Calculated properties

r2SCAN+rVV10 predicts that Ba_Zn in ordered Mg₀.₅Zn₀.₅Se in P4̄m2, no. 115 (ordered alloy) has a number of unpaired electrons (q = +1) of 1 and a number of unpaired electrons (q = 0) of 0.0.
r2SCAN+rVV10 on r2SCAN geometries gives an isolated Ir atom dissolved in borosilicate glass (B/Si = 4/15) (q = +2, midgap Fermi level, mean over the most stable site in each supercell) (remark: not checked against measurements; the glass is a bond-switching model) a solution energy relative to bulk Ir of 7.92 eV and a solution energy referenced to the isolated Ir atom of 0.34 eV.
RPBE//rev-vdW-DF2 predicts that the reaction (CH3)3CNH2* → CH3C(CH2)(CH3)NH2* + H* on Ir(111) precovered with 1.9 (Cp) per nm² (1.61 nm² cell) (remark: the layer has a lower arrangement that the search missed; any barrier to entering the layer is left out) has a TS energy vs. gas-phase reactant of 1.23 eV.
r2SCAN+rVV10 predicts that the etch step Br2(g) → Br (on a further Si) + Br (on a further Si), with the surface's Si-Si parted, and Si-H formed (the first reaction of Br2 near the Si-Si back bond of (*Si)SiBr3; once the site has reacted with 2 HBr) on Si(100)-(2×1), with one H on each dimer atom (1.18 nm² cell) (remark: so low a frequency is only rough) has a transition-state imaginary frequency ν‡ (lower limit) of 40 cm⁻¹.
ωB97M-V/SMD//B3LYP-D4 predicts that Si–Ge oxidation by H₂SO₅(aq) in SiGe modeled as the Si(GeH₃)₂(OH)-GeH₃ cluster (+3 explicit H2O, [preassociated etchant] = 1 M, stepwise oxidation) (remark: this method missed its lab check; the change with temperature is unreliable; ωB97M-V's barriers for Ge and SiGe are far above those from measured etch rates) has a ΔG‡ at 80 °C (maximum rise in G from the reactants or any prior minimum) of 92.7 kJ mol⁻¹, a log10 k (Eyring, per bond, k in s⁻¹, 80 °C, 1 M preassociated etchant) of -0.9, a ΔG‡ at 130 °C (maximum rise in G from the reactants or any prior minimum) of 102.0 kJ mol⁻¹ and a log10 k (Eyring, per bond, k in s⁻¹, 130 °C, 1 M preassociated etchant) of -0.3.
optB88-vdW on rev-vdW-DF2 geometries gives an ordered monolayer of the aminosilane C10H17NSi (O-H* + R-SiMe2(NMe2) → O-SiMe2R* + HNMe2, R = phenyl) on hydroxylated rutile SnO2(110), with 4.7 terminal OH and 4.7 bridging OH per nm² (remark: this kind of calculation missed its lab check; sensitive to the slab's thickness) a packing density with the lower energy per molecule (2.33 vs. 3.11) of 2.33 molecules/nm².
RPBE//rev-vdW-DF2 gives the reaction AlBrI3* → AlI3* + Br* on Al-terminated D023-ZrAl3(110) (remark: only an estimate, as no saddle converged; further bonds break past the saddle) a barrier height from the adsorbed reactant to the transition state of 0.66 eV.
r2SCAN meta-GGA predicts that the W_Hf-Y_Hf associate in monoclinic HfO₂ (charge +1, atom: W with 7 O at 1.86 to 2.22 Å, part of the defect) has a ground-state Bader charge of W of 3.04 e.
TASK on r2SCAN+rVV10 geometries gives a shorted metal-ferroelectric-metal structure of Pca2_1 Hf₀.₅Zr₀.₅O₂(001) with Mo(110) as top and bottom electrodes (8-cation-plane ordered-alloy film, bcc Mo electrodes strained to the film's in-plane lattice, abrupt monodomain model, P referenced to cubic fluorite, top electrode's interfacial plane replaced by W, polarization directed toward the top interface) (remark: not checked against measurements) a ΔSBH_n (top interface, relative to unmodified) of 0.55 eV.
HSE06 hybrid DFT gives interstitial O in amorphous Ga-Zn oxide (Ga:Zn = 2:1) (at a site where it rests at charge 0 as a peroxide ion, with O bonded to Ga at 1.96 Å, Zn at 2.02 Å, and O bonded to Zn at 1.98 Å, Ga at 1.98 Å) (remark: a learned potential made the glass; not checked against measurements, and a related check on crystals missed; the RPA puts such levels lower in energy; one site in one model; includes a lasting rearrangement of the glass) a (0/2−) transition level below the conduction band of 1.67 eV.
r2SCAN+rVV10 predicts that perovskite-type SrZrO₃ co-doped on the Zr sublattice with 1 Al and 1 Ta per 8 formula units (lowest in energy of the arrangements tried, relaxed to σij = 0, P1̄ space group) (remark: not checked against measurements) has a mean strontium–ligand distance of 2.706 Å, a minimum bond length around Sr of 2.484 Å, an ECN of Sr of 8.8, a maximum Sr displacement from the ideal position of 0.18 Å, a mean zirconium–ligand distance of 2.086 Å and a minimum bond length around Zr of 2.060 Å.
HSE06 on r2SCAN geometries gives an O atom (bonded to 4 In; 2.70 Å from the defect) at interstitial H (charge +1; as a hydroxyl; nearest metals In at 2.5 Å, In at 2.7 Å, In at 2.9 Å, In at 3.0 Å and In at 3.1 Å) in amorphous In-Ga-O with In:Ga = 3:1 (remark: such values missed their lab check; a learned potential made the glass) a C_Q(¹⁷O) of 1.27 MHz.
DFT (PBEsol) predicts that O diffusion along the Σ11 (113)[1-10] symmetric tilt grain boundary in bcc Mo (remark: the same calculation in r2SCAN missed its lab check) has an interstitial O migration energy along [11̄0] of 0.65 eV and an interstitial O migration energy along [332̄] of 2.80 eV.
ωB97X-D3(BJ) predicts that gaseous Ir(HCOO)Cl2 has a dipole moment of 3.21 D.
DD-r2SCAN gives the C_N-C_N associate in β-Si₃N₄ (charge-state-specific ground-state geometry) (remark: the pair may not be bound; its two charges lie on unlike sites or axes; not checked against measurements) a (0/2−) transition level above the valence band of 3.90 eV, a rate of change with pressure of ET − EV for the (0/-2) level of 11 meV/GPa and a pressure coefficient of EC − ε(0/-2) of 3 meV/GPa.
r2SCAN+rVV10 predicts that the reaction O-H* + Ni(EtCp)2 → O-Ni(EtCp)* + EtCpH (first ligand exchange) on hydroxylated (101) surface of α-cristobalite SiO₂, 4.9 OH nm⁻², all single silanols (periodic surface cell, 1.63 nm²) has a Ni-O internuclear distance across the new bond in the optimized product structure of 1.81 Å.
ωB97M-V//ωB97X-D3(BJ) gives the gas-phase ligand exchange Mo(N(CH₃)₂)4 + SiH₂I₂ → Mo(N(CH₃)₂)3I + SiH₂IN(CH₃)₂ (remark: not checked against measurements) an enthalpy of reaction at 298 K of -68.9 kJ mol⁻¹, a ΔG_rxn (100 °C, 1 bar) of -76.9 kJ mol⁻¹, a ΔG_rxn (200 °C, 1 bar) of -78.7 kJ mol⁻¹, a ΔG_rxn (300 °C, 1 bar) of -80.4 kJ mol⁻¹ and a ΔG_rxn (400 °C, 1 bar) of -82.0 kJ mol⁻¹.
LAK on r2SCAN geometries gives an O atom (bonded to 2 In and 1 Zn; to 2 In and 2 Zn without the defect; 1.69 Å from the defect) at interstitial H (charge +1; as a hydroxyl; nearest metals Zn at 2.5 Å, In at 2.6 Å, In at 2.7 Å, In at 3.1 Å and Zn at 3.1 Å) in amorphous In-Zn oxide (In:Zn = 2:1) (remark: such values missed their lab check; a learned potential made the glass; includes a lasting rearrangement of the glass) a C_Q(¹⁷O) of -3.02 MHz.
PBEsol ΔSCF on r2SCAN+rVV10 geometries predicts that a surface O atom (bonded to H and Ga, and to Hf of the adsorbate; donating an H bond to O; 1.4 Å below the adsorbate-free surface's top heavy atom) beside the adsorbed product of the step O-Hf(NMe2)3* + H2O → O-Hf(NMe2)2(OH)* + HNMe2 (earlier: Hf(NMe2)4 binds at O-H and loses NMe2 as HNMe2) on amorphous InGaZnO4 with 6.9 OH per nm² (coverage 0.86 per nm²) (remark: its lab check passed, but had no case like this; one small patch, and a learned potential made the glass; the surface is metastable, as it has a lower form; the product may have lower forms) has an O 1s binding energy (referenced to the vacuum level of the adsorbate-free surface, calibrated to one measured line) of 535.97 eV and a ΔBE(O 1s) vs. the substrate peak of 1.33 eV.
ωB97X-D3(BJ) gives an intermediate of the gas-phase silylation Pt(CH3)2(cod) + SiH2Cl2 → Pt(SiHCl2)(CH3)(cod) + CH4 (singlet, whose only reacting bonds are the old Pt-C and the new Pt-Si; cod: 1,5-cyclooctadiene) a H–C separation for the bond created by the reaction of 2.46 Å and a H-C Mayer bond order (bond formed by the reaction) of 0.03.
PBE0-D3(BJ)/SMD//B3LYP-D4 gives the oxidation of the Si–H bond in the silicon cluster model Si(SiH₃)₃–H by aqueous H₂O₂ (without additional explicit water molecules, one-step (concerted) oxidation, etchant at 1 M) (remark: this method missed its lab check; a closed shell was kept, though an open one is lower; B3LYP-D4 and ωB97M-V disagree, so the saddle may be misplaced) a ΔG‡ at 25 °C (maximum rise in G from the reactants or any prior minimum) of 141.9 kJ mol⁻¹ and a log10(k_Eyring/s⁻¹) per bond at 25 °C with 1 mol/L etchant of -12.1.
DFT (PBEsol) gives AlN:Ca,Ti (8.33 and 8.33 cat%, respectively), layered hexagonal structure with the layers fixed flat (epitaxially strained to the (0001) plane of the wurtzite phase at -2% biaxial strain, single Al₄₀Ca₄Ti₄N₄₈ SQS) (remark: not checked against measurements) an a-axis lattice parameter of 3.123 Å and a lattice parameter c of 4.572 Å.
r2SCAN meta-GGA predicts that an additional Rb atom in porous low-k organosilicate (SiCOH) containing two CH3 groups for every three Si (q = +1, ensemble mean over amorphous models, lowest-energy site in each) (remark: this method missed its lab check; the glass is a bond-switching model) has a distance from Rb to its nearest neighbor of 2.94 Å.
HISS gives an S vacancy with added N near the interface of amorphous Al₂O₃ on monolayer MoS₂ (defect depth 1.5 Å from interface 1, host monolayer MoS₂) (remark: one site in one model; the same calculation in HSE06 missed its lab check) a trap energy above the valence band of 1L MoS₂, +1/0 transition of 0.08 eV and a trap energy above the valence band of 1L MoS₂, 0/-1 transition of 0.86 eV.